Relaxed structures from a DFT study of CH3CH2I adsorbed on Ru(0001) precovered with 1.3 hfac per nm²

They can include metastable forms and reference structures, such as a clean host or a free molecule. Learned potentials proposed many of the starting structures, and made any amorphous part.

A slab (C12F12H7IO4Ru100), relaxed in rev-vdW-DF2 with the first 50 atoms held:
136
Lattice="13.5531 0 0 -6.7765 11.7373 0 0 0 25" pbc="T T F"
Ru 0 1.565 6
Ru 2.711 1.565 6
Ru 5.421 1.565 6
Ru 8.132 1.565 6
Ru 10.842 1.565 6
Ru -1.355 3.912 6
Ru 1.355 3.912 6
Ru 4.066 3.912 6
Ru 6.777 3.912 6
Ru 9.487 3.912 6
Ru -2.711 6.26 6
Ru 0 6.26 6
Ru 2.711 6.26 6
Ru 5.421 6.26 6
Ru 8.132 6.26 6
Ru -4.066 8.607 6
Ru -1.355 8.607 6
Ru 1.355 8.607 6
Ru 4.066 8.607 6
Ru 6.776 8.607 6
Ru -5.421 10.955 6
Ru -2.711 10.955 6
Ru 0 10.955 6
Ru 2.711 10.955 6
Ru 5.421 10.955 6
Ru 1.355 0.782 8.138
Ru 4.066 0.782 8.138
Ru 6.777 0.782 8.138
Ru 9.487 0.782 8.138
Ru 12.198 0.782 8.138
Ru 0 3.13 8.138
Ru 2.711 3.13 8.138
Ru 5.421 3.13 8.138
Ru 8.132 3.13 8.138
Ru 10.843 3.13 8.138
Ru -1.355 5.477 8.138
Ru 1.355 5.477 8.138
Ru 4.066 5.477 8.138
Ru 6.777 5.477 8.138
Ru 9.487 5.477 8.138
Ru -2.711 7.825 8.138
Ru 0 7.825 8.138
Ru 2.711 7.825 8.138
Ru 5.421 7.825 8.138
Ru 8.132 7.825 8.138
Ru -4.066 10.172 8.138
Ru -1.355 10.172 8.138
Ru 1.355 10.172 8.138
Ru 4.066 10.172 8.138
Ru 6.777 10.172 8.138
Ru 5.416 1.562 10.245
Ru -2.695 6.248 10.242
Ru 10.838 1.55 10.28
Ru 0.006 1.56 10.28
Ru 2.698 1.568 10.266
Ru 8.13 1.572 10.269
Ru -1.344 3.906 10.271
Ru 1.366 3.919 10.281
Ru 4.069 3.921 10.266
Ru 6.781 3.912 10.269
Ru 9.482 3.912 10.283
Ru 0.002 6.268 10.273
Ru 2.709 6.275 10.29
Ru 5.432 6.261 10.283
Ru 8.125 6.263 10.286
Ru -4.083 8.612 10.255
Ru -1.341 8.616 10.256
Ru 1.349 8.599 10.302
Ru 4.069 8.609 10.287
Ru 6.772 8.614 10.279
Ru -2.712 10.946 10.262
Ru 5.426 10.944 10.281
Ru -5.423 10.956 10.279
Ru 0.019 10.956 10.279
Ru 2.723 10.955 10.285
Ru 1.396 0.769 12.335
Ru 4.026 0.813 12.304
Ru 0.036 3.113 12.348
Ru 2.731 3.122 12.326
Ru 10.85 3.159 12.295
Ru 1.403 5.476 12.332
Ru 4.055 5.5 12.327
Ru 9.523 5.507 12.313
Ru -2.744 7.821 12.295
Ru 2.75 7.846 12.345
Ru 5.427 7.822 12.341
Ru 8.111 7.827 12.334
Ru -1.404 10.209 12.334
Ru 1.379 10.161 12.337
Ru 4.074 10.17 12.337
Ru 6.794 10.158 12.337
Ru 6.75 0.759 12.386
Ru 9.473 0.813 12.356
Ru 12.214 0.758 12.376
Ru 5.361 3.12 12.385
Ru -1.343 5.48 12.36
Ru 6.815 5.473 12.375
Ru -4.01 10.167 12.389
Ru 8.205 3.157 12.454
Ru 0.007 7.826 12.497
O 8.687 1.805 14.112
O 7.259 4.245 14.09
O -2.611 9.858 14.076
C 6.125 3.474 14.336
O -1.054 5.732 14.347
C -2.411 8.465 14.286
C 7.45 1.209 14.351
C 6.244 2.022 14.437
C -0.366 6.879 14.508
C -0.954 8.185 14.483
I -0.645 1.973 14.714
H 10.978 3.877 14.923
H 5.412 1.538 14.955
F 1.577 5.585 15.015
H -0.401 8.969 15.013
F 4.861 5.376 15.096
F 1.62 10.839 15.051
F -4.629 8.373 15.199
C 7.57 0.13 15.421
C 5.24 4.106 15.408
C 0.837 6.668 15.421
C -3.333 8.007 15.415
F 1.671 7.726 15.496
F 4.109 3.39 15.623
F -3.324 6.665 15.594
H 10.393 2.339 15.688
C 11.18 3.1 15.676
F -0.398 11.318 15.743
F 8.105 0.645 16.559
F 5.9 4.182 16.591
F -2.968 8.568 16.601
F 0.429 6.387 16.686
H -1.109 4.341 16.926
C -1.949 3.639 17.012
H 10.751 4.199 17.434
H 11.862 2.84 17.721

A slab (C12F12H7IO4Ru100), relaxed in rev-vdW-DF2 with the first 50 atoms held:
136
Lattice="13.5531 0 0 -6.7765 11.7373 0 0 0 25" pbc="T T F"
Ru 0 1.565 6
Ru 2.711 1.565 6
Ru 5.421 1.565 6
Ru 8.132 1.565 6
Ru 10.842 1.565 6
Ru -1.355 3.912 6
Ru 1.355 3.912 6
Ru 4.066 3.912 6
Ru 6.777 3.912 6
Ru 9.487 3.912 6
Ru -2.711 6.26 6
Ru 0 6.26 6
Ru 2.711 6.26 6
Ru 5.421 6.26 6
Ru 8.132 6.26 6
Ru -4.066 8.607 6
Ru -1.355 8.607 6
Ru 1.355 8.607 6
Ru 4.066 8.607 6
Ru 6.776 8.607 6
Ru -5.421 10.955 6
Ru -2.711 10.955 6
Ru 0 10.955 6
Ru 2.711 10.955 6
Ru 5.421 10.955 6
Ru 1.355 0.782 8.138
Ru 4.066 0.782 8.138
Ru 6.777 0.782 8.138
Ru 9.487 0.782 8.138
Ru 12.198 0.782 8.138
Ru 0 3.13 8.138
Ru 2.711 3.13 8.138
Ru 5.421 3.13 8.138
Ru 8.132 3.13 8.138
Ru 10.843 3.13 8.138
Ru -1.355 5.477 8.138
Ru 1.355 5.477 8.138
Ru 4.066 5.477 8.138
Ru 6.777 5.477 8.138
Ru 9.487 5.477 8.138
Ru -2.711 7.825 8.138
Ru 0 7.825 8.138
Ru 2.711 7.825 8.138
Ru 5.421 7.825 8.138
Ru 8.132 7.825 8.138
Ru -4.066 10.172 8.138
Ru -1.355 10.172 8.138
Ru 1.355 10.172 8.138
Ru 4.066 10.172 8.138
Ru 6.777 10.172 8.138
Ru 5.418 1.562 10.248
Ru 10.838 1.542 10.28
Ru 0.004 1.551 10.273
Ru 2.703 1.567 10.264
Ru 8.131 1.568 10.27
Ru -1.345 3.916 10.274
Ru 1.371 3.919 10.289
Ru 4.068 3.915 10.273
Ru 6.774 3.909 10.267
Ru 9.477 3.921 10.289
Ru -2.696 6.267 10.264
Ru 0.004 6.262 10.271
Ru 2.707 6.258 10.288
Ru 5.425 6.26 10.28
Ru 8.123 6.258 10.284
Ru -4.068 8.602 10.269
Ru -1.347 8.621 10.256
Ru 1.361 8.598 10.283
Ru 4.075 8.611 10.289
Ru 6.771 8.61 10.284
Ru -2.711 10.95 10.261
Ru 5.422 10.938 10.274
Ru -5.424 10.951 10.27
Ru 0.01 10.956 10.265
Ru 2.717 10.955 10.28
Ru 1.402 0.748 12.331
Ru 4.032 0.763 12.315
Ru 0.034 3.077 12.342
Ru 2.733 3.111 12.333
Ru 10.856 3.113 12.282
Ru 4.034 5.489 12.332
Ru 9.565 5.512 12.335
Ru 2.754 7.846 12.339
Ru 5.429 7.811 12.338
Ru 8.11 7.845 12.332
Ru 1.365 10.148 12.331
Ru 6.79 10.149 12.335
Ru -4.061 10.176 12.329
Ru -1.363 10.213 12.322
Ru 4.06 10.166 12.336
Ru 6.749 0.742 12.393
Ru 12.212 0.742 12.372
Ru 9.468 0.804 12.359
Ru 5.362 3.118 12.397
Ru 8.195 3.159 12.437
Ru -1.351 5.417 12.429
Ru 1.348 5.45 12.368
Ru 6.813 5.461 12.358
Ru -2.718 7.887 12.379
Ru 0.026 7.885 12.419
O 8.681 1.852 14.094
O 7.274 4.275 14.085
O 0.043 5.619 14.073
O -2.764 5.676 14.101
C 7.447 1.253 14.342
C 6.136 3.518 14.338
C -2.646 7.047 14.333
C 6.237 2.067 14.428
C -0.026 6.981 14.357
C -1.318 7.648 14.446
I -0.569 1.863 14.706
H 10.725 3.4 14.907
H 5.412 1.586 14.958
H -1.297 8.602 14.978
F 4.866 5.424 15.08
F 2.253 7.062 15.132
F 8.626 7.211 15.072
F 1.814 11.088 15.227
C 5.256 4.16 15.408
C -3.638 7.511 15.394
C 7.58 0.223 15.455
C 0.962 7.331 15.466
F 4.13 3.442 15.641
F -3.573 8.846 15.612
F -0.336 11.249 15.642
C 11.244 2.903 15.739
F 0.897 8.629 15.822
H 10.66 2.052 16.108
H -1.137 4.622 16.333
F 7.863 0.837 16.639
F 5.925 4.257 16.582
F 0.694 6.591 16.578
F -3.392 6.898 16.584
C -1.776 3.847 16.778
H 10.921 4.356 17.253
H -1.215 3.326 17.567

A slab (C12F12H7IO4Ru100), relaxed in rev-vdW-DF2 with the first 50 atoms held:
136
Lattice="13.5531 0 0 -6.7765 11.7373 0 0 0 25" pbc="T T F"
Ru 0 1.565 6
Ru 2.711 1.565 6
Ru 5.421 1.565 6
Ru 8.132 1.565 6
Ru 10.842 1.565 6
Ru -1.355 3.912 6
Ru 1.355 3.912 6
Ru 4.066 3.912 6
Ru 6.777 3.912 6
Ru 9.487 3.912 6
Ru -2.711 6.26 6
Ru 0 6.26 6
Ru 2.711 6.26 6
Ru 5.421 6.26 6
Ru 8.132 6.26 6
Ru -4.066 8.607 6
Ru -1.355 8.607 6
Ru 1.355 8.607 6
Ru 4.066 8.607 6
Ru 6.776 8.607 6
Ru -5.421 10.955 6
Ru -2.711 10.955 6
Ru 0 10.955 6
Ru 2.711 10.955 6
Ru 5.421 10.955 6
Ru 1.355 0.782 8.138
Ru 4.066 0.782 8.138
Ru 6.777 0.782 8.138
Ru 9.487 0.782 8.138
Ru 12.198 0.782 8.138
Ru 0 3.13 8.138
Ru 2.711 3.13 8.138
Ru 5.421 3.13 8.138
Ru 8.132 3.13 8.138
Ru 10.843 3.13 8.138
Ru -1.355 5.477 8.138
Ru 1.355 5.477 8.138
Ru 4.066 5.477 8.138
Ru 6.777 5.477 8.138
Ru 9.487 5.477 8.138
Ru -2.711 7.825 8.138
Ru 0 7.825 8.138
Ru 2.711 7.825 8.138
Ru 5.421 7.825 8.138
Ru 8.132 7.825 8.138
Ru -4.066 10.172 8.138
Ru -1.355 10.172 8.138
Ru 1.355 10.172 8.138
Ru 4.066 10.172 8.138
Ru 6.777 10.172 8.138
Ru 5.414 1.562 10.248
Ru 10.841 1.542 10.279
Ru 0.001 1.552 10.271
Ru 2.705 1.568 10.269
Ru 8.134 1.574 10.273
Ru -1.345 3.917 10.276
Ru 1.37 3.919 10.28
Ru 4.069 3.916 10.269
Ru 6.773 3.907 10.268
Ru 9.476 3.922 10.281
Ru -2.695 6.265 10.267
Ru -0.001 6.26 10.273
Ru 2.705 6.259 10.287
Ru 5.425 6.26 10.28
Ru 8.124 6.257 10.285
Ru -4.068 8.605 10.267
Ru -1.348 8.618 10.256
Ru 1.358 8.599 10.278
Ru 4.071 8.609 10.282
Ru 6.773 8.611 10.279
Ru -2.716 10.95 10.267
Ru -5.412 10.95 10.276
Ru 0.012 10.956 10.271
Ru 2.708 10.958 10.288
Ru 5.429 10.951 10.267
Ru 1.373 0.793 12.328
Ru 4.032 0.763 12.318
Ru 12.212 0.82 12.333
Ru 0.016 3.064 12.32
Ru 2.711 3.111 12.335
Ru 10.898 3.089 12.301
Ru 4.028 5.488 12.33
Ru 9.564 5.51 12.335
Ru 2.745 7.834 12.332
Ru 5.431 7.762 12.323
Ru 8.118 7.831 12.327
Ru 1.349 10.143 12.331
Ru -4.047 10.174 12.331
Ru -1.363 10.212 12.323
Ru 6.747 0.747 12.394
Ru 9.474 0.823 12.358
Ru 5.358 3.118 12.393
Ru 8.201 3.154 12.44
Ru -1.351 5.396 12.447
Ru 1.351 5.448 12.367
Ru 6.813 5.465 12.365
Ru -2.722 7.89 12.386
Ru 0.027 7.886 12.425
Ru 4.056 10.18 12.364
Ru 6.8 10.171 12.376
O 8.689 1.85 14.092
O 7.263 4.271 14.083
O 0.049 5.611 14.063
O -2.762 5.664 14.09
C 7.46 1.246 14.342
C 6.131 3.502 14.334
C -2.645 7.032 14.334
C 6.245 2.049 14.422
C -0.025 6.969 14.357
C -1.318 7.636 14.447
I 5.429 10.451 14.69
H 5.424 1.563 14.953
H 4.895 7.829 15.036
H -1.298 8.585 14.986
F 4.833 5.381 15.105
F 2.253 7.036 15.143
F 8.626 7.185 15.086
F 1.825 11.07 15.212
C 7.588 0.206 15.447
C 5.255 4.12 15.42
C -3.631 7.483 15.407
C 0.956 7.311 15.474
F -3.575 8.819 15.63
F -0.327 11.225 15.615
F 4.148 3.384 15.669
C 5.341 8.474 15.806
F 0.904 8.613 15.826
H 6.402 8.238 15.954
F 7.862 0.8 16.638
F 5.94 4.235 16.585
F 0.686 6.579 16.583
F -3.383 6.867 16.587
H 3.499 8.953 16.848
C 4.524 8.619 17.059
H 4.456 7.631 17.547
H 4.986 9.312 17.776

A slab (C12F12H7IO4Ru100), relaxed in rev-vdW-DF2 with the first 50 atoms held:
136
Lattice="13.5531 0 0 -6.7765 11.7373 0 0 0 25" pbc="T T F"
Ru 0 1.565 6
Ru 2.711 1.565 6
Ru 5.421 1.565 6
Ru 8.132 1.565 6
Ru 10.842 1.565 6
Ru -1.355 3.912 6
Ru 1.355 3.912 6
Ru 4.066 3.912 6
Ru 6.777 3.912 6
Ru 9.487 3.912 6
Ru -2.711 6.26 6
Ru 0 6.26 6
Ru 2.711 6.26 6
Ru 5.421 6.26 6
Ru 8.132 6.26 6
Ru -4.066 8.607 6
Ru -1.355 8.607 6
Ru 1.355 8.607 6
Ru 4.066 8.607 6
Ru 6.776 8.607 6
Ru -5.421 10.955 6
Ru -2.711 10.955 6
Ru 0 10.955 6
Ru 2.711 10.955 6
Ru 5.421 10.955 6
Ru 1.355 0.782 8.138
Ru 4.066 0.782 8.138
Ru 6.777 0.782 8.138
Ru 9.487 0.782 8.138
Ru 12.198 0.782 8.138
Ru 0 3.13 8.138
Ru 2.711 3.13 8.138
Ru 5.421 3.13 8.138
Ru 8.132 3.13 8.138
Ru 10.843 3.13 8.138
Ru -1.355 5.477 8.138
Ru 1.355 5.477 8.138
Ru 4.066 5.477 8.138
Ru 6.777 5.477 8.138
Ru 9.487 5.477 8.138
Ru -2.711 7.825 8.138
Ru 0 7.825 8.138
Ru 2.711 7.825 8.138
Ru 5.421 7.825 8.138
Ru 8.132 7.825 8.138
Ru -4.066 10.172 8.138
Ru -1.355 10.172 8.138
Ru 1.355 10.172 8.138
Ru 4.066 10.172 8.138
Ru 6.777 10.172 8.138
Ru 5.415 1.565 10.248
Ru 0 1.56 10.273
Ru 2.703 1.567 10.265
Ru 8.131 1.57 10.272
Ru 10.835 1.551 10.29
Ru -1.347 3.913 10.274
Ru 1.366 3.918 10.286
Ru 4.069 3.917 10.27
Ru 6.773 3.91 10.267
Ru 9.48 3.919 10.287
Ru -2.694 6.265 10.265
Ru 0 6.261 10.272
Ru 2.704 6.255 10.287
Ru 5.422 6.262 10.28
Ru 8.127 6.258 10.285
Ru -4.069 8.604 10.266
Ru -1.346 8.618 10.256
Ru 1.357 8.598 10.28
Ru 4.077 8.611 10.283
Ru 6.773 8.602 10.282
Ru 5.426 10.948 10.272
Ru -5.416 10.951 10.266
Ru -2.714 10.951 10.264
Ru 0.01 10.957 10.262
Ru 2.716 10.959 10.281
Ru 1.394 0.801 12.325
Ru 4.032 0.765 12.316
Ru 0.02 3.079 12.322
Ru 2.712 3.115 12.334
Ru 10.892 3.103 12.306
Ru 4.034 5.491 12.332
Ru 9.57 5.508 12.333
Ru 2.753 7.847 12.333
Ru 5.422 7.794 12.332
Ru 8.121 7.832 12.328
Ru 1.361 10.146 12.329
Ru -4.04 10.176 12.325
Ru -1.364 10.215 12.32
Ru 4.031 10.16 12.327
Ru 6.743 0.744 12.387
Ru 9.463 0.808 12.365
Ru 12.193 0.77 12.381
Ru 5.363 3.124 12.401
Ru 8.193 3.164 12.441
Ru 1.349 5.448 12.368
Ru 6.815 5.465 12.356
Ru -2.721 7.89 12.385
Ru 0.026 7.89 12.42
Ru 6.786 10.152 12.366
Ru -1.352 5.395 12.455
O 8.66 1.857 14.089
O 7.275 4.298 14.084
O 0.051 5.625 14.067
O -2.764 5.669 14.096
C 7.42 1.269 14.337
C 6.133 3.549 14.34
C -2.65 7.037 14.336
C 6.217 2.098 14.422
C -0.028 6.985 14.357
C -1.325 7.644 14.447
I 6.313 11.392 14.709
H 5.39 1.625 14.955
H -1.307 8.596 14.983
H 3.965 10.041 15.003
F 4.858 5.459 15.072
F 2.252 7.071 15.14
F 8.615 7.206 15.066
H 5.729 8.22 15.093
F 1.772 11.117 15.268
C 5.258 4.196 15.409
C -3.646 7.497 15.398
C 7.527 0.25 15.462
C 0.954 7.338 15.47
F -3.583 8.835 15.617
F -0.389 11.266 15.616
F 4.137 3.479 15.658
C 4.78 10.055 15.742
F 0.892 8.642 15.815
C 5.389 8.713 16.023
H 4.621 8.059 16.47
F 7.769 0.866 16.65
F 5.935 4.313 16.577
F 0.688 6.609 16.582
F -3.411 6.884 16.583
H 4.505 10.65 16.621
H 6.239 8.769 16.718
